DFT results

Within PBEsol, trigonal In6P5As (P3m1) is found to have a mean atomic volume of 25.8 A^3/atom. Within PET-OMat-S (machine-learned potential), monoclinic Pb2CGe (Pm) is found to have a lowest Γ-point phonon frequency excluding acoustic modes (imaginary reported as negative) of 11.85 cm-1. Within HSE03, Au2CdGeSe4 (I-42m) is found to have a computed band-gap energy of 0.00 eV. tetragonal Hf4Mn4Ge7 (I4/mmm) was studied in PBE, where its largest local spin magnetic moment μ_spin equals 1.790 Bohr magnetons. Within PBE, monoclinic Nb4CN3 (C2/m) (P-3m1 configuration) is found to have a mean atomic volume of 10.8 A^3/atom. γ-CuI (F-43m) was studied in RPBE+U, where its directionally averaged hole effective mass (harmonic mean) equals 0.514 m0. Measurements on it find a hole mass of 1.4 m_e (from emission band temperature shift, exciton-electron collision emission). CuWSe4 (P-1) was studied in r2SCAN, where its crystallographic density Dx equals 7.187 g/cm³, its ⟨dNN⟩ equals 2.404 angstrom, its a-axis lattice constant equals 5.525 angstrom, its b equals 6.192 angstrom, its lattice constant c equals 7.652 angstrom and its average distance from the Se site to its first coordination shell equals 2.477 angstrom. Within r2SCAN, tetragonal TaGe (I41md) is found to have a N(E) within ~0.2 eV of EF of 0.815 states/eV per atom and an avg. Fermi velocity vF of 2.397 10⁵ m/s. Within WC, monoclinic Mo4S7Se (Cm) (remark: doubtful) is found to have a me* of 0.56 m0. rhombohedral ZnGaAlO4 (R3m) ([11-20] axis strained uniaxially by -3%) was studied in PBE, where its strain energy equals 4.136 meV/atom and its tension-positive uniaxial stress equals -4.037 GPa. ScInN2 (P-3m1) (+2.4% uniaxial strain along [0001]) was studied in HSE06, where its computed band-gap energy equals 1.66 eV. Ba3SrHf2O8 (Amm2) was studied in r2SCAN (remark: doubtful), where its directionally averaged hole effective mass (harmonic mean) equals 1.837 m0.